Simulation summary

r²SCAN+U predicts that O'3-sodium nickel dioxide (C2/m) has a spin-phonon shift Δωs-ph at q = 0 of 5 1/cm and a lowest Γ-point optical phonon frequency across both magnetic orders of 197 1/cm.